Crystal  Space group  Case  Method  γ_surf [J m⁻²]
monoclinic Zr2TaC2  C2/c  (131) surface, Ta-terminated, with Zr4C4 beneath  r2SCAN meta-GGA  2.03
orthorhombic SmPdAl  Pnma  (101) surface, Sm-terminated, with Pd beneath  r2SCAN meta-GGA  1.14
triclinic nickel(II) metavanadate  -  (010) surface, terminated by 3 O, with V beneath  r2SCAN+U  0.52
orthorhombic CaAu4Si2  Cmmm  (001) surface, terminated by a half-occupied layer of CaAu2, with Au2Si2 beneath  r2SCAN meta-GGA  1.00